Calculated properties

Task: estimate the rev-vdW-DF2 result for the elementary step Si3H8* ⟶ SiH3SiH2* + SiH3* on NbSi2(10-12) (Si termination) precovered with 7.8 CH3O/nm² (1.53 nm² cell) (remark: this method missed its lab check on clean surfaces' barriers; the surface itself rearranges; only an estimate, as no saddle converged).
Answer: apparent activation energy relative to the gas-phase reactant 2.27 eV

Task: estimate the r2SCAN on r2SCAN+rVV10 geometries result for a C atom (bonded to 3 H and C) of intact adsorbed EtI on clean W(110) (coverage 0.88 per nm²) (remark: at best metastable, as a reacted form is lower).
Answer: net Bader charge of the carbon atom in the ground state -0.05 e, QTAIM charge of C in the presence of the core hole, including the hole's charge -1.12 e and screening electrons gained by the adsorbate with the core hole (Bader count, which overstates charge transfer) 0.55

Q: What does GGA-PBEsol give for the polar Pca2₁ phase of Hf0.5Zr0.5O2 doped with N on 3.12% of anion sites and compensated by vacancies on 1.56% of O sites ((111) film at 0% biaxial strain, one quasi-random Hf16Zr16O61N2 cell, single domain, axis 1 the long one and 3 along the polarization as counted from fluorite) (remark: not checked against measurements)?
A: The effective piezoelectric coefficient d33,f of a clamped film along the film normal is -1.56 pm/V.

Q: What does HISS give for a regular C-O bond near the interface of SiO2 on 4H-SiC(1-100) (0.4 Å into the amorphous SiO2 from interface 1, total charge 0, reaction: C-O + H2 → C-H + H-O) (remark: one path at one site in one model; may include a change elsewhere in the stack; not checked against measurements)?
A: The ΔE‡ (forward) is 2.75 eV, the reverse activation energy is 4.41 eV and the energy change of the reaction (products minus reactants) is -1.67 eV.

Q: What does r2SCAN+rVV10 give for an N atom (in ClH2NOV; bonded to 2 H and V; donating an H bond to O) of the adsorbed product of the step O-VOCl2* + NH3 → O-VOCl(NH2)* + HCl (earlier: VOCl3 binds at O-H and loses Cl as HCl) on α-cristobalite SiO2(101) with 4.9 Q³ silanols/nm² (coverage 0.61 per nm²) (remark: the product may have lower forms)?
A: The shortest N-H bond distance is 1.01 Å, the maximum bond distance r_max(N–H) is 1.02 Å, the r(N-V) is 1.80 Å, the H···O hydrogen-bond length (as donor) is 2.11 Å and the vertical position with respect to the top non-H surface atom prior to adsorption is 1.3 Å.

Task: estimate the r2SCAN+rVV10 on r2SCAN geometries result for the recoil ejection of HfF from the surface of fluorinated monoclinic HfO2(-111) surface with 18.3 F atoms per nm² (kick along the outward normal to the group HfF as a whole, which has 4 Hf-O and 4 Hf-F bonds to the surface and whose Hf lies 2.02 Å below the highest atom, 1.31 nm² cell at 0 K) (remark: not checked against measurements).
Answer: energy required to fully detach neutral HfF without re-optimisation of either fragment 20.82 eV

Q: What does r2SCAN on r2SCAN+rVV10 geometries give for a Ru atom (bonded to 4 O) of intact adsorbed RuO4 on chlorinated rutile TiO2(110), with 2.6 terminal Cl and 2.6 bridging Cl per nm² (coverage 0.87 per nm²)?
A: The net Bader charge of the ruthenium atom in the ground state is 2.20 e.

Q: What does HSE06 give for the Mg–Ag complex (Mg(Zn)–Ag(Zn)) in wurtzite zinc oxide (charge 0, spin 1/2, about C1 symmetry, nucleus: Zn with 4 O at 1.96 to 1.99 Å, 3.06 Å from the atom with the most spin) (remark: the isotropic part lacks core polarization)?
A: The zinc-67 hyperfine interaction along the principal axis of weakest coupling is -4.28 MHz, the principal component of A(⁶⁷Zn) with the second-largest absolute value is -6.03 MHz and the principal component of A(⁶⁷Zn) with the largest absolute value is -6.54 MHz.

Task: estimate the r2SCAN+rVV10 result for the etch step (*N)2(*NH)TiF + HF(g) + H2O(g) → (*N)2TiF2···*NH2 + H2O(g) (HF adding across the Ti-N back bond (to *NH), with H2O as the proton's relay; Ti in place of the reacting Si atom) on β-Si3N4(0001) (NH2: 6.0 nm⁻², NH: 6.0 nm⁻²) (1.50 nm² cell) (remark: not checked against measurements).
Answer: combined adsorption energy E_ads of both molecules in the pre-reaction complex (negative if favourable) -1.53 eV

Q: What does r2SCAN-D4//ωB97X-D3(BJ) give for gas-phase HBr activation by RhCl(CO) through oxidative addition to yield RhHBrCl(CO) (remark: the same calculation in ωB97M-V missed its lab check on transition metals' reaction enthalpies)?
A: The ΔH of reaction at 298 K is -152.4 kJ mol⁻¹.

Q: What does r2SCAN with HSE06 band edges give for Ni on Ga's site in luzonite Ga3AlAs4 (space group P-43m) (an ordered alloy) (remark: less sure for a partly filled d or f shell; this method missed its lab check)?
A: The (0/−1) thermodynamic transition level above the valence band edge is 0.56 eV and the (0/−1) thermodynamic transition level below the conduction band edge is 1.11 eV.

Q: What does HSE06 on r2SCAN+rVV10 geometries give for Be/Ge co-doped zinc-blende GaN (4.17% Be and 4.17% Ge, as fractions of cation sites) (stress-free, one quasi-random Ga44Be2Ge2N48 cell) (remark: not checked against measurements)?
A: The total energy relative to the wurtzite structure is 24.1 meV per formula unit.

Task: estimate the HSE06 ΔSCF on r2SCAN+rVV10 geometries result for a surface Cu atom (bonded to O, and to Cl of the adsorbate; 0.7 Å below the adsorbate-free surface's top heavy atom; Cu-O 1.85 Å, Cu-adsorbate Cl 2.10 Å) beside reacted Si(nPr)Cl3 (split into C3H7Cl2Si (on Cu and O) and Cl (on Cu)) on bare, unpassivated (111) Cu2O (coverage 0.81 per nm²) (remark: its lab check passed, but had no case like this; another termination may be more stable; the surface is metastable, as it has a lower form; includes a rearrangement of the slab; its calibration, in a metal, may not carry over; other products may be lower; less sure for a transition metal in a compound).
Answer: EB(Cu 2p3/2) (adsorbate-free surface E_vac = 0, calibrated to one experimental line) 937.79 eV

Q: What does r²SCAN give for one He atom captured by the Al monovacancy in AlSc (space group Pm-3m) (He next to 8 Sc and 6 Al) (remark: rough, from a coarse k-mesh)?
A: The relaxation volume is 6.0 Å³.

Task: estimate the ωB97M-V/SMD//B3LYP-D4 result for the aqueous cleavage of the Si-N bond of SiF2-NH in the ring SiF2NH(SiH2NH) (a cluster model of silicon nitride) by F⁻ (3 further explicit waters, etchant at 1 mol/L, associative path) (remark: this method missed its lab check).
Answer: electronic energy change from the isolated reactants to the product complex -198.3 kJ mol⁻¹

Q: What does r²SCAN give for an O atom (bonded to 2 Ga and 1 Zn; 3.63 Å from the defect) at an O vacancy holding one H (charge +1; as H on metal; the missing O was bonded to 3 Ga; nearest metals Ga at 1.7 Å, Ga at 2.1 Å, Ga at 3.0 Å, Ga at 3.0 Å and Zn at 3.1 Å) in amorphous Ga-Zn mixed oxide with a molar Ga-to-Zn ratio of 2:1 (remark: not checked against measurements; a learned potential made the glass; without the cell's charged background, about 0.2 eV higher per unit of positive charge; with the core hole its sign may differ)?
A: The initial-state O 1s core-level binding energy shift relative to the O average in the defect-free film is 0.02 eV and the initial-state oxygen 1s core-electron binding energy minus that of the same atom without the defect is 0.00 eV.

Q: What does HSE06-D3(BJ)//r2SCAN+rVV10 give for the reaction Ga* + 3 F* + 3 Htfac(g) → Ga vacancy + Ga(tfac)3(g) + 3 HF(g) (tfac = trifluoroacetylacetonate) at a top Ga atom (originally bonded to 3 F and 2 O) on β-Ga2O3(010) slab with a fluorinated surface holding 11.6 F per nm² (1.37 nm² cell) (remark: r2SCAN+rVV10 missed its lab check on which materials etch; the surface is metastable, as it has a lower form)?
A: The overall reaction energy per atom removed is 3.08 eV.

Q: What does harmonic transition-state theory on r2SCAN+rVV10//rev-vdW-DF2 give for the reaction Ru(cod)(CO)3* → Ru(cyclo[CCH2CH2CHCHCH2CH2CH])(CO)3* + H* on Ru(0001) precovered with 7.5 CO per nm² (1.59 nm² cell, cod: 1,5-cyclooctadiene) (remark: the same calculation in rev-vdW-DF2 missed its lab check on clean surfaces' barriers; a ligand is bound by another atom than usual; may be too fast, as any rise to the separated fragments isn't counted)?
A: The log10 kf(200 °C) in s⁻¹ is 8.4, the log10 kf(300 °C) in s⁻¹ is 9.1 and the log10 kf(400 °C) in s⁻¹ is 9.6.

Q: What does r2SCAN-D4/SMD//B3LYP-D4 give for the aqueous Si(OH)F2-OSiH3 + H3PO4 reaction (Si–O cleavage, SiO2 cluster model) (1 further explicit water, etchant at 1 mol/L, associative path) (remark: this method missed its lab check)?
A: The effective activation Gibbs energy at 25 °C (maximum rise above the lowest preceding minimum, reactants included) is 52.3 kJ mol⁻¹ and the log10 of the Eyring rate constant per bond (s⁻¹) at 25 °C and 1 M etchant is 3.6.

Task: estimate the r²SCAN result for the B–Al complex (B(Si)–Al(Si)) in 4H-silicon carbide (space group P63mc) (4H polytype, charge 0, on the Si site with 4 C at 1.88 to 1.89 Å and the Si site with 4 C at 1.89 to 1.90 Å, atom: C with 1 B at 1.60 Å, 2 Si at 1.88 Å and 1 Al at 2.05 Å, 1.6 Å from the defect).
Answer: net Bader charge on C in the ground state -2.56 e and Bader charge difference Δq of C (defective minus pristine crystal) 0.17 e

Q: What does binary-encounter-Bethe (BEB) theory on G0W0 levels//ωB97X-D3(BJ) give for gaseous SbH2Br (name: bromodihydridoantimony) (remark: this method missed its lab check)?
A: The peak value of the total electron ionisation cross-section Q_ion is 10.2 Å².

Q: What does HSE06 ΔSCF on r2SCAN geometries give for an O atom (neighbours Ga at 1.86 Å (which has 4 O), Ga at 2.06 Å (6 O), In at 2.20 Å (5 O), In at 2.23 Å (5 O)) in amorphous phase of In-Ga-Zn-O with 2:3:1 cation stoichiometry (defect-free, quenched sample 4) (remark: not checked against measurements; a learned potential made the glass)?
A: The oxygen 1s core-level binding energy minus its mean value in the film without defects is 0.60 eV.

Q: What does r²SCAN give for an O atom (bonded to 2 Ga and 1 Zn; 3.59 Å from the defect) at an O vacancy (charge +2; the missing O was bonded to 1 Ga and 3 Zn; nearest metals Ga at 2.2 Å, Zn at 2.7 Å, Zn at 2.8 Å, Zn at 2.8 Å and Zn at 3.1 Å) in amorphous Ga-Zn mixed oxide with a molar Ga-to-Zn ratio of 1:1 (remark: not checked against measurements; a learned potential made the glass; includes a lasting rearrangement of the glass; without the cell's charged background, about 0.2 eV higher per unit of positive charge; with the core hole its sign may differ)?
A: The initial-state O 1s core-level binding energy shift relative to the O average in the defect-free film is 0.15 eV and the initial-state oxygen 1s core-electron binding energy minus that of the same atom without the defect is 0.08 eV.

Task: estimate the ωB97X-D3(BJ) result for gaseous Y(OH)(OiPr)2 (name: hydroxodiisopropoxoyttrium).
Answer: min. Y-O distance (centre to ligand) 2.033 Å, maximum Y–O distance (central atom to ligand) 2.042 Å, narrowest O–Y–O angle 119 degrees and maximum O–Y–O valence angle 121 degrees

Q: What does r2SCAN+rVV10 give for the band of the Mo-Cl stretch of Cl bonded to Mo (mixed with the skeletal bend at Mo bonded to Cl and three O; one mode per cell) at the reacting site after the step O-H* + MoO2Cl2 → O-MoO2Cl* + HCl on hydroxylated bixbyite Y2O3(111), with 3.1 bridging OH per nm² (1.9 nm² cell) (remark: not checked against measurements; the product may have lower forms)?
A: The per-cell infrared absorption intensity for light polarized normal to the surface is 73 km/mol.

Task: estimate the harmonic transition-state theory on rev-vdW-DF2 result for Hf(NH2)I3(ads) → Hf(NH2)I2(ads) + I(ads) on HfN(100) with mixed Hf/N termination (remark: this method missed its lab check on barriers).
Answer: log10 kf(200 °C) in s⁻¹ 5.7, log10 kf(300 °C) in s⁻¹ 6.9, log10 kf(400 °C) in s⁻¹ 7.8 and base-10 logarithm of the per-site reverse rate constant in s⁻¹ at 300 °C and unit coverages 11.4

Task: estimate the r²SCAN result for an O atom (bonded to 3 In; 3.58 Å from the defect) at an O vacancy holding one H (charge -1; as H on metal; the missing O was bonded to 3 In and 1 Zn; nearest metals Zn at 1.7 Å, In at 1.9 Å, In at 2.0 Å, In at 2.4 Å and Ga at 3.7 Å) in amorphous phase of In-Ga-Zn-O with 2:1:1 cation stoichiometry (remark: such values missed their lab check; a learned potential made the glass; it may ionize in a larger cell; metals trap two of the electrons, and in HSE06 such forms are almost never as stable as charge +1).
Answer: ¹⁷O quadrupolar coupling constant C_Q 3.63 MHz and η (EFG) 0.52

Task: estimate the r2SCAN+rVV10 result for tetragonal MoSi2(110)/graphene-bilayer coincidence interface with Cu replacing Mo (one solute atom per 0.71 nm², matched at 4:13 surface cells, rotated by 13.9°, graphene strained by 2.1% and 1.8%) (remark: not checked against measurements; an idealized interface, with no sites tried inside the graphene).
Answer: impurity segregation energy at the most favourable site with respect to a substitutional lattice site in bulk MoSi2 (negative = exothermic) -2.91 eV

Q: What does CCSD(T)//ωB97X-D3(BJ) give for the gas-phase dissociative ionization e⁻ + AlCl3(thf) → AlCl3⁺ + THF + 2 e⁻ (thf: tetrahydrofuran) (remark: not checked against measurements)?
A: The reaction threshold energy from thermochemistry at 0 K is 13.16 eV.

Q: What does ωB97X-D3(BJ) give for gaseous Sc(NMe2)2(OH)⁻ (doublet, anion of: bis(dimethylamido)(hydroxo)scandium)?
A: The Sc–N interatomic distance (central atom to ligand) is 2.039 Å, the scandium–oxygen distance is 1.937 Å, the angle subtended at Sc by two N atoms is 110 degrees, the smallest N–Sc–O bond angle is 111 degrees and the largest angle subtended at Sc by N and O is 114 degrees.

Q: What does LDA give for In-doped polar orthorhombic ZrO2 (Pca2₁) with In on 6.25% of cation sites and charge-compensating vacancies on 1.56% of O sites ((111) film at 0% biaxial strain, one quasi-random Zr30In2O63 cell, uniform polarization reversal with the polar and spacer layers swapping roles) (remark: not checked against measurements)?
A: The polarization reversal barrier is 33.3 meV per formula unit, the reaction energy of polarization switching, E_final − E_initial, without dopant rearrangement is 11.8 meV per formula unit and the Ps = ΔP/2 along the c axis is 52.0 μC cm⁻².

Task: estimate the ωB97M(2) with measured sublimation enthalpies and rev-vdW-DF2's formation energy of the solid result for the reaction 3 Al(C2H5)3(g) + 1/2 [NiCl2]2(g) → NiAl(s) + 2 Al(C2H5)2Cl(g) + 5/2 C2H4(g) + 5/2 C2H6(g) (remark: the same calculation in ωB97M-V missed its lab check).
Answer: enthalpy change of the reaction at 298 K -3.73 eV